GaFe8 (space group I4/mmm) was studied in r²SCAN, where its density of states within about 0.4 eV of the Fermi level equals 0.641 states/eV per atom, its spin polarisation near the Fermi level equals -45.93 % and its largest spin moment on one atom equals 2.755 μB. Within mBEEF, Zn replacing Pd (site 4 of 4) in Pd7Pt4Rh (space group P-3m1) (3.57% Zn) is found to have a density of states within about 0.4 eV of the Fermi level of 1.485 states/eV per atom.